beta-N$_4$Si$_3$ (P6$_3$/m), Os-for-Si substitution, spin state with total moment 0 μB for defect charge -2 and 1 μB for defect charge -3
functional: HISS
remark: one charge is never the lowest (negative U); the spin is unsure; from an extrapolated curve; such barriers missed their lab check, and real ones can be far lower
classical e⁻ capture barrier (CCD curve crossing, q$_{initial}$ = -2): 0.46 eV

a-Al$_2$O$_3$ with a surface OH coverage of 7.2 per nm², reaction [C6H6N]* + Mo(cht)(CO)3 → [C6H6N]Mo(cht)(CO)2* + CO (Mo(cht)(CO)3 = tricarbonyl(cycloheptatriene)molybdenum) at a full inhibitor layer of aniline (bound by aniline + OH* → C6H6N* + H2O; 4.5 per nm²), less one molecule per cell,, surface cell area 1.11 nm²
functional: HSE06-D3(BJ)//r2SCAN+rVV10
remark: not checked against measurements; a spectator ligand has slipped on or left its metal; from a constrained structure, not a true saddle; one patch of a glass that a learned potential made; the slab has a lower form
apparent barrier (transition state vs. separated reactants): 1.62 eV
activation energy from the adsorbed state: 2.37 eV

(101)-oriented alpha-cristobalite SiO$_2$ with 4.9 Q3 Si-OH surface sites per nm², band of the O-H stretch of OH bonded to Si (2 modes per cell) at the reacting site before the step O-H* + Hf(MeCp)2Me(OMe) → O-Hf(MeCp)2(OMe)* + CH4, 1.6 nm² surface cell
functional: rev-vdW-DF2
remark: not checked against measurements
IR intensity per cell with the field normal to the surface: 6.0 km/mol

amorphous indium-gallium oxide (1:1 In:Ga), Ga atom (bonded to 4 O at 1.81 to 1.88 Å), defect-free quenched configuration #3
functional: r2SCAN with semicore states
remark: such values missed their lab check; a learned potential made the glass
C_Q (e²qQ/h) of ⁷¹Ga: 10.7 MHz

Si(111):H with one H on every atop site, band of the N-C stretch of CH2 bonded to C and N (mixed with the N-C stretch of CH3 bonded to N; skeletal bend at Hf bonded to three N and Si; 3 modes per cell) at the reacting site after the step Si-H* + Hf(NEtMe)4 → Si-Hf(NEtMe)3* + HNEtMe, 1.2 nm² surface cell
functional: rev-vdW-DF2
remark: not checked against measurements; the product may have lower forms
IR intensity per cell with the field normal to the surface: 9.6 km/mol

bare W(110), ordered monolayer of the carboxylic acid C19H38O2 (R-COOH → RCOO* + ½ H2, R = octadecyl)
functional: optB88-vdW on rev-vdW-DF2 geometries
remark: not checked against measurements; a small difference, which magnifies errors; at one density or more, a carboxylate has bent over, and binds through its carbon too
differential reaction energy per molecule from 3.54 to 4.04 molecules/nm² (negative = favorable): -3.3 eV

F⁻ production by DEA to gas-phase TiF$_4$(OH$_2$) with TiF$_3$(OH$_2$) as the neutral fragment
functional: PBE0-D3(BJ)//ωB97X-D3(BJ)
remark: not checked against measurements
reaction threshold energy from thermochemistry at 0 K: 2.13 eV

gas-phase dissociation MoCp2Br⁺ → MoCp2⁺ + Br
functional: ωB97M-V//ωB97X-D3(BJ)
remark: not checked against measurements; a ground state's spin is unsure
energy change on dissociation at 0 K: 2.42 eV

wurtzite GaN alloyed with Sr and Ti at 12.5% and 12.5% of the cation sites, respectively, unstressed single-domain crystal, disorder represented by a single Ga$_{36}$Sr$_6$Ti$_6$N$_{48}$ quasirandom cell
functional: GGA-PBEsol
remark: not checked against measurements
piezoelectric tensor component e$_{33}$: 0.88 C/m²
piezoelectric tensor component e$_{31}$: -0.28 C/m²
piezoelectric tensor component e$_{15}$: -0.28 C/m²
e31,f piezoelectric coefficient of a substrate-clamped film: -0.62 C/m²

amorphous ZrO2, reaction Zr-O + H2O → Zr-OH + H-O of one molecule with one Zr-O bond, at one 1.99 Å bond picked for a low transition state, with the attacked Zr bonded to 6 O, and the leaving O to 2 Zr at an angle of 119° to the bond
functional: r2SCAN+rVV10
remark: a learned potential made the glass; the attacked bond doesn't fully break
calculated gamma-point energy gap of the simulation cell at the TS geometry: 4.02 eV
calculated zone-center band gap of the reacted supercell: 3.99 eV

a-In–Ga–Zn–O with cation ratio In:Ga:Zn = 1:3:6, O atom (bonded to 1 In, 1 Ga and 2 Zn; 2.77 Å from the defect) at interstitial H (charge +1; as a hydroxyl; nearest metals Zn at 2.5 Å, In at 2.5 Å, Zn at 2.8 Å, In at 2.8 Å and Zn at 2.8 Å)
functional: r²SCAN
remark: not checked against measurements; a learned potential made the glass; without the cell's charged background, about 0.2 eV higher per unit of positive charge; with the core hole its sign may differ
O 1s binding energy shift without final-state effects, relative to the O average in the defect-free film: 0.57 eV
O 1s binding energy shift without final-state effects, relative to the same atom in the absence of the defect: 0.04 eV

Mo(110), with half a layer of O in threefold hollows (2×1), one impact of a neutral 25 eV Ar atom, incident along the normal, aimed at a point 0.1 Å from the highest Mo atom, on a line that passes 1.77 Å from O 1.1 Å above the top and 1.78 Å from O 1.1 Å above the top, slab at 0 K, depths below the host's highest atom, negative above it
functional: r2SCAN molecular dynamics
remark: one trajectory, not a mean
nearest-neighbor distance d$_{NN}$ of the projectile at 41.1 fs: 2.47 Å
nearest-neighbor distance d$_{NN}$ of the projectile at 51.9 fs: 2.78 Å
nearest-neighbor distance d$_{NN}$ of the projectile at 62.2 fs: 3.01 Å
nearest-neighbor distance d$_{NN}$ of the projectile at 72.6 fs: 2.99 Å
nearest-neighbor distance d$_{NN}$ of the projectile at 93.2 fs: 3.33 Å
nearest-neighbor distance d$_{NN}$ of the projectile at 103.5 fs: 3.65 Å

gas-phase abstraction Rh(EtCp)(chd) + H → Rh(cyclo[C(CH2CH2)CHCHCHCH])(chd) + H2, chd: 1,3-cyclohexadiene
functional: PW6B95-D3(BJ)//ωB97X-D3(BJ)
remark: the same calculation in ωB97M-V missed its lab check on transition metals' reaction enthalpies
reaction enthalpy ΔH$_r$ (298 K): -12.1 kJ/mol

monoclinic HfO$_2$, S-for-O substitution, O site surrounded by 3 Hf atoms averaging 2.08 Å away, m$_{tot}$(q = +4) = 0 μB, m$_{tot}$(q = +3) = 1 μB, q = +3 not in its ground-state configuration
functional: r²SCAN
remark: it has rearranged away from the named sites; the same atoms are lower as another defect; one charge is never the lowest (negative U); such energies were too low in their lab check
vertical PL energy, conduction band electron captured by the defect at q = +4: 1.58 eV

an isolated pair of neutral Li and Ca atoms, lowest electronic state found, head-on collision, by centre-of-mass energy
functional: scalar-relativistic Hartree-Fock
remark: not checked against measurements
internuclear separation at closest approach for E = 1 eV: 2.421 Å
internuclear separation at closest approach for E = 3 eV: 1.860 Å
internuclear separation at closest approach for E = 10 eV: 1.310 Å
internuclear separation at closest approach for E = 30 eV: 0.979 Å
internuclear separation at closest approach for E = 100 eV: 0.649 Å
internuclear separation at closest approach for E = 300 eV: 0.4211 Å

wurtzite Al0.75Sc0.25N with Y on 16.7% of the cation sites, stress-free, one quasi-random Al28Sc12Y8N48 cell, lowest unconstrained path found for polarization reversal in 48 formula units
functional: HSE06 on r2SCAN+rVV10 geometries
calculated band gap (at the transition state): 3.8 eV

rock salt Al0.83Sc0.17N with In on 2.08% of the cation sites, stress-free, one quasi-random Al39Sc8InN48 cell
functional: GGA-PBEsol
remark: the same calculation in r2SCAN+rVV10 missed its lab check
energy relative to the wurtzite-type (B4) structure: 142.0 meV per formula unit

(0001) slab in vacuum with 6 cation layers cleaved from bulk wurtzite ZnO (space group P6_3mc), (2×2) cell, F⁻(ads) on the + face, H⁺(ads) on the − face, 2 of each per 36 Å²
functional: r2SCAN on r2SCAN+rVV10 geometries
remark: not checked against measurements; rough, as the bare film leaves this phase
total-energy change per pair of compensating surface charges, relative to the bare film, with HF consumed (negative if favored): -3.194 eV

gas-phase reaction Hf(OH)2 → Hf(OH) + OH
functional: CCSD(T)//PBE0-D3(BJ)
remark: not checked against measurements; spin-orbit coupling is treated only roughly
enthalpy of bond dissociation at 298 K: 564.2 kJ/mol

gaseous SnCl2I, name: dichloroiodotin
functional: binary-encounter-Bethe (BEB) theory on Hartree-Fock orbitals with an ωB97M-V threshold
remark: not checked against measurements
Maxwell-averaged electron ionisation rate coefficient ⟨σv⟩ at T$_e$ = 2 eV: 4.5e-16 m³/s
Maxwell-averaged electron ionisation rate coefficient ⟨σv⟩ at T$_e$ = 3 eV: 3.7e-15 m³/s
Maxwell-averaged electron ionisation rate coefficient ⟨σv⟩ at T$_e$ = 5 eV: 2.4e-14 m³/s
Maxwell-averaged electron ionisation rate coefficient ⟨σv⟩ at T$_e$ = 10 eV: 1.2e-13 m³/s

aqueous cleavage of the Si-Si bond of Si(BH3⁻)(SiH3)(OH)-SiH3 (a cluster model of silicon with boron) by HF, adduct-free direct pathway, 1 M etchant, 3 added explicit waters
functional: ωB97M-V/C-PCM//B3LYP-D4
remark: this method missed its lab check; in ωB97M-V/SMD it lies below a neighboring minimum, so is no barrier from that side
Gibbs free energy of TS2 (2 H transfers) relative to the separated reactants at 25 °C: 59.4 kJ/mol

short-circuited thin-film capacitor of (001)-oriented P4mm PbTiO$_3$ contacted by the SrO planes of two SrRuO$_3$(001) electrodes, film: 17 cation layers, termination: TiO$_2$, biaxial strain: -2%, electrodes: SrRuO$_3$ (cubic perovskite) strained to the film, model: abrupt single-domain, layer order: interface to interface in the direction of P
functional: r2SCAN+rVV10
remark: not checked against measurements
polar cation–anion offset (out of plane, cation plane no. 7): 0.30 Å
polar cation–anion offset (out of plane, cation plane no. 8): 0.34 Å
polar cation–anion offset (out of plane, cation plane no. 9): 0.30 Å
polar cation–anion offset (out of plane, cation plane no. 10): 0.34 Å
polar cation–anion offset (out of plane, cation plane no. 11): 0.30 Å
polar cation–anion offset (out of plane, cation plane no. 12): 0.34 Å

subsurface O migration toward the Si-terminated (111) surface of TiSi$_2$ (C54), axes a < b < c, the most weakly bound atom of an adsorbed layer of 10.3 O atoms/nm² (7 per cell), with the others left on the surface, from its most stable site up to 2.15 Å deep to that on the surface
functional: RPBE + harmonic transition-state theory on rescaled rev-vdW-DF2 geometries and vibrations
remark: not checked against measurements; the clean surface is partly reconstructed; metastable, as a structure with another adatom moved lies lower
log₁₀ rate constant (s⁻¹) at 200 °C: -10.3
log₁₀ rate constant (s⁻¹) at 300 °C: -6.3
log₁₀ rate constant (s⁻¹) at 400 °C: -3.4

a-In–Ga–Zn–O with cation ratio In:Ga:Zn = 1:2:1, O atom (of a hydroxyl; neighbours Ga at 1.87 Å (which has 4 O), In at 2.13 Å (5 O); H at 1.001 Å; 1.0 Å from the defect) at interstitial H (charge +1; as a hydroxyl; nearest metals In at 2.5 Å, Ga at 2.5 Å, In at 2.6 Å, Ga at 3.0 Å and Ga at 3.0 Å), 1 eV smearing, energy calibration from the experimental ZnO peak position
functional: r2SCAN with a full core hole
remark: such values missed their lab check; a learned potential made the glass; includes a lasting rearrangement of the glass
oxygen K-edge XAS onset (0.25 Mb cross-section threshold): 533.61 eV
E$_{centroid}$ (O K-edge XAS, 528–548 eV): 539.56 eV
O K-edge XAS peak position (1st of 2 peaks): 534.8 eV
O K-edge XAS peak position (peak 2 of 2): 538.3 eV